Calculated properties

We ran PBE on Co2H [Pnnm, No. 58] and found that its formation energy is 0.02 eV per atom.
When FeGe4P4 [P1, No. 1] is calculated with r2SCAN, the formation energy is -0.12 eV per atom.
We ran HSE06+D3 on VTcCl6 [C2, No. 5] and found that its formation energy is -1.32 eV per atom.
When Ni5Be4B [P4/mmm, No. 123] is calculated with r2SCAN, the formation energy is -0.37 eV per atom.
We ran r2SCAN on LaRh4In4 [P4/nmm, No. 129] and found that its formation energy is -0.60 eV per atom.
We ran r2SCAN+rVV10 on KAu3S2 [P-3m1, No. 164] and found that its formation energy is -0.43 eV per atom.
When CeFe2CP [Cmcm, No. 63] is calculated with r2SCAN, the formation energy is -0.56 eV per atom.
We ran r2SCAN on ZrCr2B6 [P6/mmm, No. 191] and found that its formation energy is -0.55 eV per atom.
When SrNi2P4 [Fddd, No. 70] is calculated with r2SCAN, the formation energy is -0.73 eV per atom.
We ran r2SCAN+rVV10 on Bi2AlI5 [P21/m] and found that its formation energy is -0.50 eV per atom.
We ran r2SCAN on NiRh2S4 [Fd-3m, No. 227] and found that its formation energy is -0.59 eV per atom.
When ScCo6Ge6 [P6/mmm, No. 191] is calculated with PBE, the formation energy is -0.34 eV per atom.
We ran r2SCAN+rVV10 on CsZn2(BO3)F2 [R32] and found that its formation energy is -2.39 eV per atom.
We ran r2SCAN+D4 on S8I [P-1, No. 2] and found that its formation energy is 0.02 eV per atom.
When SrSb [P6_3/mmc, No. 194] is calculated with r2SCAN, the formation energy is -1.17 eV per atom.
We ran r2SCAN+rVV10 on Co3FeSe8 [P2/m, No. 10] and found that its formation energy is -0.35 eV per atom.